Calculated properties

We ran RPBE ΔSCF on r2SCAN+rVV10 geometries on an F atom (bonded to Al, and to Cu of the surface) of intact adsorbed AlMe2F on pristine copper (111) substrate (adsorbed at a surface density of 1.14 × 10¹⁴ per cm²) (remark: its lab check passed, but had no case like this) and found that its EB(F 1s) (EF = 0, calibrated to one experimental line) is 684.15 eV.